Computed values

Formula	Space group	Case	Functional	Remark	Result
reaction MoO2H2(g) + e⁻ → Mo(O)H2⁻(g) + O(g)	-	-	PBE0-D3(BJ)//ωB97X-D3(BJ)	not checked against measurements; a ground state's spin is unsure	thermochemical reaction threshold ΔE(0 K) 5.04 eV
Ga2O3	C2/m	β-Ga2O3 structure, b < c < a, β = 104°, uniaxial strain perpendicular to (100), in-plane lattice parameters fixed	PBEsol	past the first instability in r2SCAN	Cauchy stress at 9% tensile strain 13.7 GPa; Cauchy stress at 10.5% tensile strain 13.3 GPa; Cauchy stress at 12% tensile strain 10.6 GPa
Si	Fd-3m	Pb substituting for Si at the (111) coherent twin boundary, defect charge of 0	r2SCAN (VASP)	-	ΔV_rel at a site remote from the fault plane 14.2 Å³
free pair of neutral niobium and platinum atoms	-	lowest potential curve found, separated-atom asymptote set to zero	scalar-relativistic MP2	not checked against measurements; lacks spin-orbit coupling, which matters here	pair interaction energy at an interatomic distance of 1.1 Å 145.8 eV; pair interaction energy at an interatomic distance of 1.2 Å 88.45 eV; pair interaction energy at an interatomic distance of 1.3 Å 52.74 eV; pair interaction energy at an interatomic distance of 1.4 Å 30.03 eV; pair interaction energy at an interatomic distance of 1.5 Å 15.70 eV; pair interaction energy at an interatomic distance of 2 Å -4.976 eV